ordered LaAs0.5P0.5 (R-3m), temperature: 300 | Boltzmann equation in PET-MAD, on a structure that the potential relaxed and DFT didn't | mean lattice thermal conductivity κ_L at 300 K (BTE, machine learning potential) 9.46 W/(m K) | MLIP-BTE lattice thermal conductivity κ_L in the best-conducting direction at 300 K 10.67 W/(m K) | Boltzmann-transport lattice thermal conductivity κ_l along the poorest-conducting direction at 300 K from a machine-learned force field 8.85 W/(m K) | κ_ph anisotropy ratio (max/min, 300 K, MLFF + BTE) 1.21 | κ_L,avg (300 K, isotopically pure, BTE, MLIP) 9.46 W/(m K) | mean relative phonon linewidth at 300 K (BTE, machine-learning potential) 0.99 %
LiCoSiO4 (P4122), temperature: 300 | Boltzmann equation in PET-MAD, on a structure that the potential relaxed and DFT didn't | mean lattice thermal conductivity κ_L at 300 K (BTE, machine learning potential) 35.73 W/(m K) | MLIP-BTE lattice thermal conductivity κ_L in the best-conducting direction at 300 K 35.87 W/(m K) | Boltzmann-transport lattice thermal conductivity κ_l along the poorest-conducting direction at 300 K from a machine-learned force field 35.44 W/(m K) | κ_ph anisotropy ratio (max/min, 300 K, MLFF + BTE) 1.01 | κ_L,avg (300 K, isotopically pure, BTE, MLIP) 36.17 W/(m K) | mean relative phonon linewidth at 300 K (BTE, machine-learning potential) 0.41 %
WSi4O11 (I4), temperature: 300 | Boltzmann equation in PET-MAD, on a structure that the potential relaxed and DFT didn't | mean lattice thermal conductivity κ_L at 300 K (BTE, machine learning potential) 1.69 W/(m K) | MLIP-BTE lattice thermal conductivity κ_L in the best-conducting direction at 300 K 1.91 W/(m K) | Boltzmann-transport lattice thermal conductivity κ_l along the poorest-conducting direction at 300 K from a machine-learned force field 1.58 W/(m K) | κ_ph anisotropy ratio (max/min, 300 K, MLFF + BTE) 1.21 | κ_L,avg (300 K, isotopically pure, BTE, MLIP) 1.69 W/(m K) | mean relative phonon linewidth at 300 K (BTE, machine-learning potential) 4.28 %
La3Au3BiSb3 (R3c), temperature: 300 | Boltzmann equation in PET-MAD, on a structure that the potential relaxed and DFT didn't | mean lattice thermal conductivity κ_L at 300 K (BTE, machine learning potential) 0.99 W/(m K) | MLIP-BTE lattice thermal conductivity κ_L in the best-conducting direction at 300 K 1.07 W/(m K) | Boltzmann-transport lattice thermal conductivity κ_l along the poorest-conducting direction at 300 K from a machine-learned force field 0.95 W/(m K) | κ_ph anisotropy ratio (max/min, 300 K, MLFF + BTE) 1.13 | κ_L,avg (300 K, isotopically pure, BTE, MLIP) 0.99 W/(m K) | mean relative phonon linewidth at 300 K (BTE, machine-learning potential) 2.41 %
ordered LuI0.5Br2.5 (Fdd2), temperature: 300 | Boltzmann equation in PET-MAD, on a structure that the potential relaxed and DFT didn't | mean lattice thermal conductivity κ_L at 300 K (BTE, machine learning potential) 0.69 W/(m K) | MLIP-BTE lattice thermal conductivity κ_L in the best-conducting direction at 300 K 0.95 W/(m K) | Boltzmann-transport lattice thermal conductivity κ_l along the poorest-conducting direction at 300 K from a machine-learned force field 0.41 W/(m K) | κ_ph anisotropy ratio (max/min, 300 K, MLFF + BTE) 2.31 | κ_L,avg (300 K, isotopically pure, BTE, MLIP) 0.69 W/(m K) | mean relative phonon linewidth at 300 K (BTE, machine-learning potential) 2.77 %
Sr6La2Al4O15 (Cc), temperature: 300 | Boltzmann equation in PET-MAD, on a structure that the potential relaxed and DFT didn't | mean lattice thermal conductivity κ_L at 300 K (BTE, machine learning potential) 0.99 W/(m K) | MLIP-BTE lattice thermal conductivity κ_L in the best-conducting direction at 300 K 1.04 W/(m K) | Boltzmann-transport lattice thermal conductivity κ_l along the poorest-conducting direction at 300 K from a machine-learned force field 0.94 W/(m K) | κ_ph anisotropy ratio (max/min, 300 K, MLFF + BTE) 1.11 | κ_L,avg (300 K, isotopically pure, BTE, MLIP) 0.99 W/(m K) | mean relative phonon linewidth at 300 K (BTE, machine-learning potential) 5.19 %
KBeP (Pnma), temperature: 300 | Boltzmann equation in PET-MAD, on a structure that the potential relaxed and DFT didn't | mean lattice thermal conductivity κ_L at 300 K (BTE, machine learning potential) 4.15 W/(m K) | MLIP-BTE lattice thermal conductivity κ_L in the best-conducting direction at 300 K 9.98 W/(m K) | Boltzmann-transport lattice thermal conductivity κ_l along the poorest-conducting direction at 300 K from a machine-learned force field 1.21 W/(m K) | κ_ph anisotropy ratio (max/min, 300 K, MLFF + BTE) 8.22 | κ_L,avg (300 K, isotopically pure, BTE, MLIP) 4.16 W/(m K) | mean relative phonon linewidth at 300 K (BTE, machine-learning potential) 2.10 %
Ge2Si4As (P-3m1), temperature: 300 | Boltzmann equation in PET-MAD, on a structure that the potential relaxed and DFT didn't | mean lattice thermal conductivity κ_L at 300 K (BTE, machine learning potential) 29.60 W/(m K) | MLIP-BTE lattice thermal conductivity κ_L in the best-conducting direction at 300 K 43.04 W/(m K) | Boltzmann-transport lattice thermal conductivity κ_l along the poorest-conducting direction at 300 K from a machine-learned force field 2.71 W/(m K) | κ_ph anisotropy ratio (max/min, 300 K, MLFF + BTE) 15.87 | κ_L,avg (300 K, isotopically pure, BTE, MLIP) 33.06 W/(m K) | mean relative phonon linewidth at 300 K (BTE, machine-learning potential) 0.34 %
Mg3SnGeAs4Se (Imm2), temperature: 300 | Boltzmann equation in PET-MAD, on a structure that the potential relaxed and DFT didn't | mean lattice thermal conductivity κ_L at 300 K (BTE, machine learning potential) 13.80 W/(m K) | MLIP-BTE lattice thermal conductivity κ_L in the best-conducting direction at 300 K 16.78 W/(m K) | Boltzmann-transport lattice thermal conductivity κ_l along the poorest-conducting direction at 300 K from a machine-learned force field 8.18 W/(m K) | κ_ph anisotropy ratio (max/min, 300 K, MLFF + BTE) 2.05 | κ_L,avg (300 K, isotopically pure, BTE, MLIP) 14.37 W/(m K) | mean relative phonon linewidth at 300 K (BTE, machine-learning potential) 0.60 %
Mg3FeO4 (Pm-3m), temperature: 300, grain: 20 | Boltzmann equation in PET-OMat, on a structure that the potential relaxed and DFT didn't | mean lattice thermal conductivity κ_L at 300 K (BTE, machine learning potential) 17.83 W/(m K) | MLIP-BTE lattice thermal conductivity κ_L in the best-conducting direction at 300 K 17.83 W/(m K) | Boltzmann-transport lattice thermal conductivity κ_l along the poorest-conducting direction at 300 K from a machine-learned force field 17.83 W/(m K) | κ_ph anisotropy ratio (max/min, 300 K, MLFF + BTE) 1.00 | κ_L,avg (300 K, isotopically pure, BTE, MLIP) 18.30 W/(m K) | mean relative phonon linewidth at 300 K (BTE, machine-learning potential) 1.95 %
Ba3Al6Ge2O16 (P1), temperature: 300 | Boltzmann equation in PET-MAD, on a structure that the potential relaxed and DFT didn't | mean lattice thermal conductivity κ_L at 300 K (BTE, machine learning potential) 1.54 W/(m K) | MLIP-BTE lattice thermal conductivity κ_L in the best-conducting direction at 300 K 2.02 W/(m K) | Boltzmann-transport lattice thermal conductivity κ_l along the poorest-conducting direction at 300 K from a machine-learned force field 1.23 W/(m K) | κ_ph anisotropy ratio (max/min, 300 K, MLFF + BTE) 1.64 | κ_L,avg (300 K, isotopically pure, BTE, MLIP) 1.54 W/(m K) | mean relative phonon linewidth at 300 K (BTE, machine-learning potential) 3.42 %
CaVAsO6 (P312), temperature: 300 | Boltzmann equation in PET-MAD, on a structure that the potential relaxed and DFT didn't | mean lattice thermal conductivity κ_L at 300 K (BTE, machine learning potential) 5.07 W/(m K) | MLIP-BTE lattice thermal conductivity κ_L in the best-conducting direction at 300 K 5.91 W/(m K) | Boltzmann-transport lattice thermal conductivity κ_l along the poorest-conducting direction at 300 K from a machine-learned force field 3.39 W/(m K) | κ_ph anisotropy ratio (max/min, 300 K, MLFF + BTE) 1.74 | κ_L,avg (300 K, isotopically pure, BTE, MLIP) 5.08 W/(m K) | mean relative phonon linewidth at 300 K (BTE, machine-learning potential) 4.29 %